Simulation summary

SrCaPt2Ga (Imm2), (010)-plane biaxial strain: -1.5%, cell clamped out of plane / DFT-HSE06 / calculated band gap: 0.00 eV